Calculations on orthorhombic Fe$_{3}$Co$_{3}$Ni$_{2}$ (Fmmm) with PBEsol yield a shear modulus (Hill average) of 98.03 GPa, a Young's modulus (Hill average) of 254.9 GPa, a largest spin moment on one atom of 2.596 μB, a Poisson's ratio (Hill average) of 0.300, a longitudinal speed of sound in a polycrystal of 6.194 km/s and a transverse speed of sound in a polycrystal of 3.309 km/s.
Calculations on the (100) surface plane of tetragonal BaZrN$_{2}$ (P4/nmm) (film 8.3 angstroms in thickness) with r²SCAN yield an ionization potential of 2.84 eV.
Calculations on Cu substituting for Pd in half-Heusler ZrPdGe (F-43m) (1 in 16) with r²SCAN yield a lattice constant a of 6.123 Å, a mean distance from the doped site to its 8 nearest neighbours of 2.612 Å and a change in volume per atom of -0.478 %.
Calculations on monoclinic Lu$_{3}$In$_{3}$Te$_{5}$Se (Cm) with HSE06 yield a formation energy of -1.12 eV per atom.
Calculations on a neutral Hf-on-Ta antisite (site 2 of 3) in HfTa5C6 (P-3m1) (48-atom cell) with HSE06 yield a density of states within about 0.4 eV of the Fermi level of 0.256 states/eV per atom.
With r²SCAN, we obtain for clinopyroxene CaFeGe$_{2}$O$_{6}$ a formation energy of -2.08 eV per atom.
With vdW-DF3-opt1, we obtain for Ir-site Fe in Cu3Au-type VIr$_{3}$ (4.17% Fe doping) a density of states within about 0.4 eV of the Fermi level of 0.698 states/eV per atom.
Calculations on Sr substituting for Nb in Li3NbO4 (I-43m) (1 in 4) with r²SCAN yield a calculated widest gap near the Fermi level of 2.697 eV and a calculated gap between filled and empty levels of 1.292 eV.